When CaAlIO₆ (P3̄1c) is calculated with r²SCAN, the avg. Bader vol. (Ca) is 12.3 Å3, the avg. Bader vol. (Al) is 3.2 Å3, the avg. Bader vol. (I) is 8.3 Å3 and the avg. Bader vol. (O) is 14.3 Å3. When YSc4Sb5 (Immm) is calculated with r2SCAN+rVV10, the mean Bader charge on yttrium atoms is 1.70 e, the mean Bader charge on scandium atoms is 1.59 e and the mean Bader charge on antimony atoms is -1.61 e. When the Ti-Mo-Fe compound Ti₅MoFe₄ (P4/mmm) is calculated with r²SCAN, the plasma frequency is 4.12 eV, the square root of the mean-square Fermi velocity is 4.45 ×10⁵ m/s, the λ × ρ_0 is 13.8 ×10⁻¹⁶ Ω m², the lowest free-carrier plasma energy is 2.67 eV, the maximum Drude plasma frequency is 4.68 eV and the product of resistivity and electron mean free path along the most favourable axis is 10.6 ×10⁻¹⁶ Ω m². When Pd8AuSn6 (R-3) is calculated with r²SCAN, the density of states at the Fermi energy including spin-orbit interaction is 0.38 per eV per atom.